At the DFT (r2SCAN) level, B substituting for Si at the Σ3 (111)[1-10] symmetric tilt grain boundary in diamond-cubic Si (substituting on the most compressed Si site, charge 0, one solute atom per 1.16 nm²) (remark: not checked against measurements; a carrier is delocalized, so it depends on the cell's size) shows an energy of the segregated solute minus that of the solute on a substitutional site in bulk Si of 0.00 eV.